At the GGA-PBEsol level, the neutral point defect C$_\text{i}$ in EuGe2-type calcium disilicide (P$\bar{3}$m1, #164) (cell size N$_{atoms}$ = 27) shows a largest displacement of a host atom of 0.654 Å.
At the r2SCAN+D3(BJ) level, the neutral point defect H$_\text{i}$ in Mo$_{3}$S$_{7}$TeW (P3m1, #156) (cell size N$_{atoms}$ = 36) shows a largest displacement of a host atom of 0.059 Å.